Computed values

FeCo5Ga6 in No. 71 by MACE-MPA-0 (machine-learned potential) => lowest optical phonon at the zone centre (negative if imaginary) 105.0 cm⁻¹
Ca3Pd2Ag7 in No. 166 by N12 (remark: doubtful: it includes the strain energy of another functional's geometry) => energy of formation -0.21 eV/atom
Al4TeSe2S in P3m1, I substituting for S, 1 in 4 by SevenNet-0+D3(BJ) (machine-learned potential) (remark: doubtful: the cell, or its vacuum, may be too small for this result) => substitution energy 0.35 eV
Ga6Al2P7Sb in P1, neutral P vacancy (site 5 of 7), 32-atom cell, from the pure elements by r2SCAN => defect formation energy 3.61 eV
Sr2RhGa in No. 160 by HSE06 => density of states within about 0.2 eV of the Fermi level 0.581 states/eV per atom
ZrCoC in P-62m, (10-10) surface, 10.3 Å film by HSE12s => density of states within about 0.2 eV of the Fermi level 0.219 states/eV per atom, spin polarisation near the Fermi level 10.48 %, largest spin moment on one atom 2.212 μB
In5GaAs5Sb in No. 8, neutral interstitial arsenic, supercell size: 36 atoms by r2SCAN => largest shift of a host atom 1.345 Å
Sn2PtSe6 in P-31m, sheet, 4 layers by r²SCAN+rVV10 => calculated smallest direct gap 1.363 eV
Lu2Ru2O7 in No. 227, lead-for-ruthenium substitution, 1 out of 8 by r²SCAN+rVV10 => substitution energy 0.92 eV
LaTa2Fe3 in P4/mmm, (110) surface, 8.6 Å film by optPBE-vdW => net moment 0.37 μB/atom
Sr3SeTe2 in No. 71, (001) surface plane, d_slab = 13.8 Å by HSEsol => ionization energy 4.79 eV
Y5Pt4 in C2/m by PBEsol => calculated band gap 0.00 eV
IrSbAs in No. 14, (100) surface plane, d_slab = 11.6 Å by HSE06 => calculated smallest direct gap 0.510 eV
HfNbCN in No. 99, phosphorus-for-nitrogen substitution (site 1 of 4), 12.5% P-doped by PBEsol => density of states within about 0.4 eV of the Fermi level 0.343 states/eV per atom
Sn4Ge11Si in No. 156, neutral tin vacancy (site 4 of 4), supercell size: 48 atoms by BEEF-vdW (remark: doubtful: a label or description may not fit the structure that was computed) => density of states within about 0.4 eV of the Fermi level 0.160 states/eV per atom
Heusler MnFe2Al, (110) surface plane, d_slab = 6.0 Å by r²SCAN+rVV10 (remark: not the ground state) => net moment 1.93 μB/atom